| formula | space group | method | density of states within about 0.4 eV of the Fermi level [states/eV per atom] |
|---|---|---|---|
| ordered Ta$_{0.5}$Nb$_{0.5}$C | P4/mmm, No. 123 | revPBE | 0.341 |